HSE06 run on SnSeS in P2/m (remark: doubtful: it includes the strain energy of another functional's geometry) finished: SnSe2–SnS2 mixing energy (R-3m endmembers as reference) = 6.627 meV per atom